hexagonal ScZn₂ in P6/mmm ((0001) in-plane biaxial strain of -1%) was studied in PET-OMat-S (machine-learned potential), where its lowest Γ-point phonon frequency excluding acoustic modes (imaginary reported as negative) equals 110.0 1/cm.
Within GGA-PBEsol, tetragonal Cu₃BiSe₄ in I4̄2m is found to have an elastic constant C33 of 81.77 GPa, an elastic constant C44 of 21.73 GPa, a Poisson's ratio (Hill) of 0.387, a longitudinal wave velocity of the polycrystalline aggregate of 3.714 km/s, an isotropic aggregate VS of 1.594 km/s and a Debye temperature derived from elastic moduli of 189.2 K.
Within PET-OMat-S (machine-learned potential), tetragonal BaMgZrSe₄ in P4/nbm ((001) in-plane biaxial strain of +0.8%) is found to have an average volume per atom of 33.6 Å³/atom.
Within v2-sregTM, hexagonal PtRh₅ in P6̄2m is found to have a calculated E_gap of 0.00 eV.
orthorhombic Mg₂VO₃ in Immm was studied in MGGAC, where its net magnetization equals 0.00 Bohr magnetons per atom.
hexagonal CsLiS in P6̄m2 was studied in GGA-PBEsol, where its compression modulus equals 26 GPa.
Measurements on Cu2Se (fluorite, Fm-3m) find a band gap of 1.2 eV (300 K, direct, uncertain). Cu2Se in P43212 was studied in GGA-PBEsol, where its calculated smallest valence-to-conduction band gap at the same k-point equals 0.729 eV.
monoclinic La₂HfZrO₇ in Cm was studied in MACE-MPA-0 (machine-learned potential), where its heat of formation equals -3.60 eV atom⁻¹.
monoclinic Pt₂SSe₃ in Cm (at 4 GPa) was studied in rVV10, where its average volume per atom equals 19.7 Å³/atom.
tetragonal Si₅C₃ in I4̄2m (ε_[001] = -1.5%, uniaxial) was studied in r²SCAN, where its average volume per atom equals 12.3 Å³/atom.
Within PET-OMAD-S (machine-learned potential), tetragonal In₂NAs in P4̄m2 is found to have an average volume per atom of 21.2 Å³/atom.
Within HSE03, tetragonal CuAl in P4/mmm (remark: doubtful: this method may have relaxed the cell to another structure than the given one; without LO-TO splitting) is found to have a highest optical phonon frequency at Γ of 240 1/cm.